Calculated properties

Formula	System	Functional	Remark	Gibbs energy of the product complex relative to the separated reactants (25 °C) [kJ/mol]
reaction of the HF2⁻ anion with In(OH)F(H2O)–OIn(OH)2(H2O) (model compound for In2O3) that cleaves the In–O linkage in water	plus 3 explicit H2O, etchant conc. 1 M, route beginning with attachment of the incoming group to the metal	ωB97M-V/C-PCM//B3LYP-D4	this method missed its lab check; includes the metal's uptake of water; the metal may hold too few waters; forms with a further bridge, which can be much lower, were left out	-100.8
the aqueous cleavage of the Zr-O bond of Zr(OH)2F-OZr(OH)3 (a cluster model of ZrO2) by H3PO4	3 further explicit waters, etchant at 1 mol/L, a path on which the metal first binds the new group	PBE0-D3(BJ)/SMD//B3LYP-D4	this method missed its lab check; includes the metal's uptake of water; the metal may hold too few waters; forms with a further bridge, which can be much lower, were left out	-93.4